Calculated properties

| crystal | case | method | remark | IR intensity per cell with the field normal to the surface [km/mol] |
|---|---|---|---|---|
| alpha-cristobalite SiO2 (101) surface carrying 4.9 × 10¹⁴ single silanols/cm² | band of the bend of OH bonded to B (mixed with the B-O stretch of OH bonded to B; the lower in wavenumber of 2 such; one mode per cell) at the reacting site before the step B-O-H* + HfCl4 → B-O-HfCl3* + HCl (earlier: BCl3 binds at O-H and loses Cl as HCl, then H2O replaces the grafted group's Cl with OH, releasing HCl (twice)), 1.6 nm² supercell | DFT-PBEsol | not checked against measurements | 11 |
| bare Si(001)-2×1 | band of the Ge-H stretch of GeH bonded to Ge and two Si (one mode per cell) at the reacting site after the step SiHCl3(g) → SiCl3* + H* (at the two atoms of one dimer (bare Ge and bare Ge)), 2.4 nm² supercell | rev-vdW-DF2 | not checked against measurements; the product may have lower forms | 14 |
| pristine Mo(110) | band of the O-C stretch of CH3 bonded to O (one mode per cell) at the reacting site before the step OMe* + H* → MeOH (earlier: MeOH dissociates at a bond to H), 1.1 nm² supercell | DFT-PBEsol | not checked against measurements | 42 |
| hydroxylated monoclinic HfO2(-111), with 2.3 terminal OH and 2.3 bridging OH per nm² | band of the S-O stretch of O bonded to S (one mode per cell) at the reacting site after the step OH* + MeSO3H → O3SMe* + H2O, 1.3 nm² cell | DFT-PBEsol | not checked against measurements; the product may have lower forms | 32 |
| hydroxylated α-Al2O3(0001) with a bridging OH density of 15.3 nm⁻² | band of the bend of OH bonded to two Al (mixed with the symmetric N-C stretch of CH3 bonded to N; rock of CH3 bonded to N; the higher in wavenumber of 2 such; one mode per cell) at the reacting site before the step O-H* + O-SiMe2(NMe2)* → (O)2SiMe2* + HNMe2 (earlier: SiMe2(NMe2)2 binds at O-H and loses NMe2 as HNMe2), 1.4 nm² supercell | DFT-PBEsol | not checked against measurements | 0.1 |
| β-Si3N4(0001) with NH2 and NH coverages of 6.0 and 6.0 nm⁻² | band of the scissor of NH2 bonded to Si (4 modes per cell) at the reacting site before the step N-H* + HfCl4 → N-HfCl3* + HCl, 1.5 nm² supercell | DFT-PBEsol | not checked against measurements | 120 |
| amorphous InGaZnO4 with a surface OH density of 6.9 nm⁻² | band of the O-H stretch of OH bonded to Ga (one mode per cell) at the reacting site before the step O-H* + O-SiH3* → (O)2SiH2* + H2 (earlier: SiH3(NiPr2) binds at O-H and loses NiPr2 as HNiPr2), 1.2 nm² supercell | rev-vdW-DF2 | not checked against measurements; one small patch, and a learned potential made the glass | 3.3 |
| 4H-SiC(0001), with one H on each top Si atom | band of the rock of CH3 bonded to N (mixed with the antisymmetric N-C stretch of CH3 bonded to N; the 3rd highest in wavenumber of 3 such; 6 modes per cell) at the reacting site after the step Si-H* + Hf(NMe2)4 → Si-Hf(NMe2)3* + HNMe2, 1.0 nm² cell | r²SCAN+rVV10 | not checked against measurements; the product may have lower forms | 1.1 |
| pristine Ru(0001) | band of the bend of CH bonded to two C and Co (mixed with the C-C stretch of CH bonded to two C and Co; the 4th highest in wavenumber of 6 such; 2 modes per cell) at the reacting site after the step CoCp(CO)2 → Co(C5H5)(CO)* + CO*, 1.0 nm² supercell | DFT-PBEsol | not checked against measurements; the product may have lower forms | 0.7 |